DFT results

| crystal | system | theory | remark | mean S–Rh pair ICOHP at the fcc adsorption site (added S coordinated by 3 Rh) [eV] | average S-Rh bond order (ICOBI) for added S at an fcc hollow site bonded to 3 Rh |
|---|---|---|---|---|---|
| Rh(111) surface carrying 8.0 adsorbed sulfur atoms per nm², with no termination before adsorption | 0.75 nm² supercell | r²SCAN+rVV10 | from a provisional projection; r2SCAN+rVV10's magnetism here may be an artefact | -3.20 | 0.53 |